First-principles data

Formula & Space group & System & Method & Remark & Result \\
\hline
ordered Ni2Ge0.5Si0.5 & P4mm & - & DFT (LDA) & - & density of states within about 0.2 eV of the Fermi level 0.243 states/eV per atom \\
FeCr3Mo2 & R-3m & - & DFT-PBEsol & - & density of states within about 0.2 eV of the Fermi level 1.459 states/eV per atom \\
In2BaH2 & P-3m1 & - & LDA (VWN) & - & density of states within about 0.2 eV of the Fermi level 0.049 states/eV per atom \\
AlNi2Ca & R-3m & at the lattice parameters of CaNi2Ga & DFT-r2SCAN & - & density of states within about 0.2 eV of the Fermi level 0.582 states/eV per atom; mean Fermi velocity 4.672 10⁵ m/s; Drude plasma energy (mean over directions) 5.323 eV; Drude plasma energy (in the basal plane) 6.215 eV; Drude plasma energy (along c) 2.783 eV; resistivity times mean free path, ρλ (mean over directions) 10.36 10⁻¹⁶ Ω m² \\
Cu6MoNb & P4/mmm & - & SOGGA & - & density of states within about 0.2 eV of the Fermi level 0.417 states/eV per atom \\
ScNi & Pm-3m & - & r2SCAN+rVV10 & - & density of states within about 0.2 eV of the Fermi level 0.614 states/eV per atom; mean Fermi velocity 6.556 10⁵ m/s; Drude plasma energy (mean over directions) 6.626 eV; resistivity times mean free path, ρλ (mean over directions) 7.135 10⁻¹⁶ Ω m² \\
ZnIrCo2 & P4/mmm & - & DFT-HSE06 & - & density of states within about 0.2 eV of the Fermi level 0.321 states/eV per atom; spin polarisation near the Fermi level -50.78 %; largest spin moment on one atom 2.207 μB \\
gallium(III) arsenide & P6_3/mmc & - & MS1 & - & density of states within about 0.2 eV of the Fermi level 0.411 states/eV per atom \\
SnIn2 & C2/m & - & DFT-HSE06 & doubtful: it relaxed to a cell whose proportions differ from the given one's by over 8% & density of states within about 0.2 eV of the Fermi level 0.403 states/eV per atom \\
ZrScN & P3m1 & - & DFT-PBEsol & - & density of states within about 0.2 eV of the Fermi level 0.657 states/eV per atom; mean Fermi velocity 2.505 10⁵ m/s; shear modulus (Hill average) 40.13 GPa; Young's modulus (Hill average) 108.6 GPa; elastic constant C11 274.6 GPa; elastic constant C12 44.21 GPa \\
double perovskite BiErBa2O6 & - & - & DFT-r2SCAN & - & density of states within about 0.2 eV of the Fermi level 0.496 states/eV per atom; spin polarisation near the Fermi level -99.98 %; largest spin moment on one atom 2.936 μB \\
HfCoP & P-62m & - & DFT-HSE06 & - & density of states within about 0.2 eV of the Fermi level 0.345 states/eV per atom \\
Zr6PdIn & Pm-3 & - & DFT-HSE06 & - & density of states within about 0.2 eV of the Fermi level 0.903 states/eV per atom; shear modulus (Hill average) 43.23 GPa; Young's modulus (Hill average) 114.1 GPa; elastic constant C11 193.6 GPa; elastic constant C12 61.87 GPa; elastic constant C44 32.41 GPa \\
AuNiMoTi & P4mm & - & DFT-r2SCAN & - & density of states within about 0.2 eV of the Fermi level 1.173 states/eV per atom; mean Fermi velocity 1.915 10⁵ m/s; Drude plasma energy (mean over directions) 3.522 eV; Drude plasma energy (in the basal plane) 3.799 eV; Drude plasma energy (along c) 2.892 eV; resistivity times mean free path, ρλ (mean over directions) 9.005 10⁻¹⁶ Ω m² \\
Sn2ZrSe6 & C2/m & - & DFT (LDA) & - & density of states within about 0.2 eV of the Fermi level 0.189 states/eV per atom \\
BiSr2Br2 & I4/mmm & - & DFT-PBEsol & doubtful & density of states within about 0.2 eV of the Fermi level 0.519 states/eV per atom \\
Si2CGe & Fmm2 & uniaxial [001] strain of -2.4% & DFT (LDA) & - & density of states within about 0.2 eV of the Fermi level 0.051 states/eV per atom; energy relative to the unstrained cell 4.912 meV/atom; uniaxial stress, positive in tension -4.017 GPa \\
RuTa5 & P4/mmm & - & DFT (LDA) & - & density of states within about 0.2 eV of the Fermi level 0.730 states/eV per atom \\
AgPt2Sc & I4/mmm & at the lattice parameters of ScPt2Zn & DFT-HSE06 & - & density of states within about 0.2 eV of the Fermi level 0.239 states/eV per atom; mean Fermi velocity 8.002 10⁵ m/s \\
Zr2SSeTe2 & P3m1 & uniaxial [11-20] strain of -1% & rev-vdW-DF2 & - & density of states within about 0.2 eV of the Fermi level 0.259 states/eV per atom; energy relative to the unstrained cell 0.788 meV/atom; uniaxial stress, positive in tension -0.818 GPa \\
Tl2Se & P-3m1 & on the lattice of In2Se & HSE03 & - & density of states within about 0.2 eV of the Fermi level 0.134 states/eV per atom \\
Zn2YGe & P4/mmm & biaxially strained by +1.6% in the (001) plane & MN12-SX & - & density of states within about 0.2 eV of the Fermi level 0.264 states/eV per atom; mean Fermi velocity 10.53 10⁵ m/s \\
Sc2Ni2Si & Immm & -1.5% biaxial strain in the (001) plane & DFT (LDA) & - & density of states within about 0.2 eV of the Fermi level 0.815 states/eV per atom; energy relative to the unstrained cell 5.811 meV/atom; mean in-plane stress, positive in tension -4.241 GPa \\
AuPdAgLa & Pmmm & - & vdW-DF3-opt1 & - & density of states within about 0.2 eV of the Fermi level 0.453 states/eV per atom; mean Fermi velocity 6.070 10⁵ m/s \\